{"compound": "Sc2TiRu3Si3", "space_group": "Amm2", "system": "(010) surface, 11.6 Å film", "method": "vdW-DF3-opt2", "workfunction [eV]": 4.07}